First-principles data

PET-OMat-S (machine-learned potential) predicts that Fe5Pt4Ni (space group Pmmm) has an enthalpy of formation of -0.2 eV atom⁻¹.
DFT-PBEsol gives the point defect Sn_Al (8-fold site) in Al3LaPt4 (space group R-3m) (1 in every 21 substituted) a substitution energy of 2.2 eV.
DFT-PBEsol predicts that Ag2AuIn2Sb2 (space group P-1) (remark: doubtful: a label or description may not fit the structure that was computed) has an alloy formation enthalpy from the C2/m parent compounds Au3In2Sb2 and Ag3In2Sb2 of -1.735 meV per atom.
hybrid DFT (HSE06) gives the (100) surface of Ti2Pt2Pd (space group P4/mbm) (14.6 Å film) a calculated band-gap energy of 0.0 eV.
DFT (r2SCAN) gives the (10-10) surface of SrMgAu2Ga2 (space group P-3m1) (15.4 Å film) a calculated band-gap energy of 0.0 eV.
PET-OMat-S (machine-learned potential) gives ordered Zr0.5Ti0.5PtSe3Te (space group Cm) (remark: doubtful: it includes the strain energy of another functional's geometry) an alloy formation enthalpy from the P3m1 parent compounds ZrPtSe3Te and TiPtSe3Te of 2.657 meV per atom.
DFT-PBEsol gives the (11-20) CoF6Os surface (space group R-3) (13.0 Å thick film) an electron work function of 6.7 eV.
HISS+SOC gives Ta4AlC3 (space group P63/mmc) an electronic DOS in a window of about ±0.4 eV centered on the Fermi energy of 0.262 states/eV per atom.
AM05 gives the neutral point defect Y_La in La3ScSe8Y3 (space group R-3m) (30-site supercell) an electronic DOS in a window of about ±0.4 eV centered on the Fermi energy of 0.520 states/eV per atom.
r2SCAN+rVV10 predicts that the neutral point defect v_Ti in Cl3N3Ti (space group P-1) (28-site supercell) has a M_tot per cell of 2 μ_B and a largest local spin magnetic moment μ_spin of 0.398 μ_B.
DFT-PBEsol gives the point defect S_B in BW (space group C2/c) (1 in every 14 substituted) a substitution energy of 3.9 eV.
v2-sregTM gives the point defect Au_Cr in L12-ordered CrPt3 (25% Au doping) an electronic DOS in a window of about ±0.4 eV centered on the Fermi energy of 1.081 states/eV per atom, a spin polarisation near the Fermi level of 39.76 %, a M_tot per cell of 7.487 μ_B and a largest local spin magnetic moment μ_spin of 2.654 μ_B.
EAM (force field) gives the (110) surface of Co3Pt4Cu (space group P4/mmm) (9.5 Å film) a surface energy σ of 2.5 J m⁻².
r2SCANh predicts that Cs2Po2Zn (space group C2/c) has a calculated widest DOS gap near the Fermi level EF of 2.272 eV and a calculated HOMO-LUMO gap of 2.272 eV.
DFT (r2SCAN) gives hexagonal GeMn3 a lattice parameter c of 4.383 Å, a crystallographic density Dx of 6.986 g/cm^3 and a mean nearest-neighbour (NN) distance of manganese for a coordination number of 12 of 2.714 Å. Measurements on GeMn3 (P63/mmc) find a = 5.36, c = 4.32 Å (hexagonal DO19).
DFT-PBEsol predicts that the neutral point defect v_Ga (site 4 of 5) in a sheet of Ga5InSe5Te (36-site supercell) has a M_tot per cell of 1 μ_B and a largest local spin magnetic moment μ_spin of 0.159 μ_B.
DFT (r2SCAN) gives the (110) surface of InNiGe (space group F-43m) (10.4 Å film) an electron work function of 4.5 eV.
r2SCAN+rVV10 predicts that the (100) B2NiRh3 surface (space group C2/m) (5.5 Å thick film) has an electronic DOS in a window of about ±0.2 eV centered on the Fermi energy of 1.145 states/eV per atom.
DFT-PBEsol gives a neutral Se vacancy (site 1 of 3) in Tl2SiSe3 (space group P-1) (36-atom cell, from the pure elements) a formation enthalpy of 1.8 eV.
BEEF-vdW gives Bi6In8Mg (space group R-3) an electronic DOS in a window of about ±0.4 eV centered on the Fermi energy of 0.421 states/eV per atom.
DFT (r2SCAN) gives the (101) Al4CuRu surface (space group P4/mmm) (13.4 Å thick film) (remark: doubtful: it includes the strain energy of another functional's geometry) a surface energy σ of 1.3 J m⁻².
HISS+SOC predicts that a two-dimensional (2D) nanosheet of ordered Sr0.5Ca0.5I2 (space group P2/m) (thickness of 2 layers) has an ionization potential of 7.4 eV.
DFT-PBEsol predicts that a film with its surfaces parallel to the (110) planes of AlCr4 (≈9-Å-thick layer, film plane {310} in the underlying cubic frame, outermost Cr exchanged for Mn) (remark: doubtful) has an electronic DOS in a window of about ±0.2 eV centered on the Fermi energy of 0.824 states/eV per atom, a spin polarisation near the Fermi level of 5.89 % and a largest local spin magnetic moment μ_spin of 3.104 μ_B.
hybrid DFT (HSE06) predicts that a film with its surfaces parallel to the (110) planes of CuNbRu2Ta2 (≈8 Å thick, Ru → Ir substitution at the outermost Ru sites) has an electron work function of 4.3 eV.